Simulation summary

Li2Pb(OH)6 [P2_1/c]
functional: r2SCAN meta-GGA
E_f: -1.29 eV per atom

K2Pu2SnS6 [C2/m]
functional: r2SCAN+rVV10
magnetization: 0.38 T

bismuth magnesium scandium oxide BiMg2ScO6 [R3]
functional: r2SCAN meta-GGA
conduction-band effective mass: 0.65 m0

copper zinc tungsten oxide CuZn2WO6 [P2_1/c]
functional: r2SCAN+U
mean Bader effective charge QB of Cu: 1.27 e
mean Bader effective charge QB of Zn: 1.39 e
mean Bader effective charge QB of W: 3.22 e
mean Bader effective charge QB of O: -1.21 e

Cs2RbTl2Br7 [I4/mmm]
functional: r2SCAN+rVV10
plasma energy: 2.25 eV
square root of the mean-square Fermi velocity: 6.50 ×10⁵ m/s
ρ·λ: 64.9 ×10⁻¹⁶ Ω m²
ωp,min: 0.06 eV
maximum Drude plasma frequency: 2.76 eV
resistivity scaling figure of merit ρλ for the best axis: 43.3 ×10⁻¹⁶ Ω m²

BaAgGaGe2 [I-4m2]
functional: r2SCAN meta-GGA
interband imaginary permittivity ε″ at 0.5 eV: 51
interband imaginary permittivity ε″ at 0.75 eV: 39
interband imaginary permittivity ε″ at 1 eV: 28
interband imaginary permittivity ε″ at 1.25 eV: 25
interband imaginary permittivity ε″ at 1.5 eV: 22
interband imaginary permittivity ε″ at 2 eV: 20

CaFeAs2O7 [P21/c]
functional: r2SCAN+U
mean Bader effective charge QB of Ca: 1.67 e
mean Bader effective charge QB of Fe: 1.53 e
mean Bader effective charge QB of As: 2.85 e
mean Bader effective charge QB of O: -1.27 e

C32H20Br4N6NiS4 [P-1]
functional: r2SCAN+rVV10
first-neighbor distance r(C–H): 1.08 angstrom
first-neighbor distance r(C–N): 1.16 angstrom
distance between nearest carbon atoms: 1.38 angstrom
first-neighbor distance r(C–S): 1.73 angstrom
first-neighbor distance r(C–Br): 1.90 angstrom
first-neighbor distance r(Ni–S): 2.15 angstrom